Calculated properties

CsRaBaPt (P3m1)
functional: r²SCAN+rVV10
total magnetic moment per atom: 0.10 μ_B/atom